Calculated properties

compound  symmetry  case  theory  median optical excitation energy [eV]
monoclinic Sr3MoO6 (strontium molybdenum oxide)  C2/m, No. 12  at a pressure of 10 GPa  DFT-r2SCAN  8.124